Calculated properties

We ran r²SCAN on orthorhombic LaNi<sub>3</sub>Cu [Imma] and found that its magnetic moment is 0.05 μB per atom.
When Rb2CoPt2S4 [C2/m] is calculated with r2SCAN+rVV10, the magnetic moment is 0.00 μB per atom.
When rhombohedral NiPtO<sub>3</sub> [R-3] is calculated with r2SCAN+U, the magnetic moment is 0.00 μB per atom.
We ran r2SCAN+rVV10 on monoclinic Tl<sub>2</sub>PaU<sub>2</sub>S<sub>6</sub> [C2/m] and found that its magnetic moment is 0.00 μB per atom.
When Sc6Co2Cu [Immm] is calculated with r²SCAN, the magnetic moment is 0.00 μB per atom.
We ran r2SCAN+U on monoclinic Li<sub>2</sub>Ni<sub>3</sub>(P<sub>2</sub>O<sub>7</sub>)<sub>2</sub> [P2<sub>1</sub>/c] and found that its magnetic moment is 0.00 μB per atom.
We ran r²SCAN on triclinic Nb<sub>3</sub>V<sub>4</sub>Fe<sub>2</sub> [P-1] and found that its magnetic moment is 0.23 μB per atom.
We ran r²SCAN on orthorhombic Fe<sub>3</sub>PdP<sub>2</sub> [Pmc2<sub>1</sub>] and found that its magnetic moment is 0.00 μB per atom.
We ran r²SCAN on trigonal ScZrN [P3m1] and found that its magnetic moment is 0.08 μB per atom.
When Eu3S2F4 [I4/mmm] is calculated with r²SCAN, the magnetic moment is 2.11 μB per atom.
We ran r²SCAN on monoclinic Tl<sub>2</sub>TcCl<sub>2</sub>F<sub>4</sub> [C2/m] and found that its magnetic moment is 0.00 μB per atom.
We ran r²SCAN on rhombohedral BaNi<sub>2</sub>Rh [R3m] and found that its magnetic moment is 0.00 μB per atom.